DFT results

According to HSE06 (relaxed in HSE06), O_i in low-density a-InGaZnO4 (ρ = 5.24 g/cm³) (at a site where it rests at charge 0 as a peroxide ion, with O bonded to Ga at 1.99 Å, In at 2.21 Å, and O bonded to Zn at 2.07 Å, In at 2.25 Å, Zn at 2.29 Å) (remark: a learned potential made the glass; not checked against measurements, and a related check on crystals missed; one site in one model; includes a lasting rearrangement of the glass; a lower form of another sort isn't counted) has a transition level below conduction band (-1/-2) of 1.94 eV and a transition level above valence band (-1/-2) of 0.61 eV.